First-principles data

When the vanadium nickel silicide VNi₂Si₂ (I4/mmm) (cell parameters taken from TaNi₂Si₂) is calculated with TPSS, the density of states within about 0.2 eV of the Fermi level is 0.487 states/eV per atom, the spin polarisation near the Fermi level is -51.44 % and the largest spin moment on one atom is 0.936 μB.
We ran optB88-vdW on AgRbAsCl₆ (C2) (cell parameters taken from KAgAsCl₆) (remark: doubtful: the average over energy may be far from the value at the Fermi level itself, and can even change the other way) and found that its density of states within about 0.2 eV of the Fermi level is 0.531 states/eV per atom.
We ran DFT-HSE06 on WPtAg (P4/nmm) (-2.4% biaxial strain in the (001) plane) and found that its density of states within about 0.2 eV of the Fermi level is 0.393 states/eV per atom, its energy relative to the unstrained cell is 21.52 meV/atom and its mean in-plane stress, positive in tension is -8.731 GPa.
When Zr₂N₂Te (P6₃/mmc) (under an applied pressure of 5 GPa) is calculated with DFT-r2SCAN, the density of states within about 0.2 eV of the Fermi level is 0.078 states/eV per atom.